Computed values

The (110) surface plane of Ag9Mg5 [P4/mmm, no. 123] was studied in DFT (r2SCAN), where its workfunction equals 4.19 eV. The (221) surface of Hf2OsSi2 [P4/mbm] was studied in DFT (r2SCAN), where its workfunction equals 4.28 eV. Within DFT (r2SCAN), the (001) surface plane of Zr3ScC3Br2 [P2/m, no. 10] is found to have a workfunction of 4.48 eV. Within DFT (r2SCAN), the (10-12) surface plane of Zr30In5BBi18 [P-31m, no. 162] is found to have a workfunction of 3.88 eV.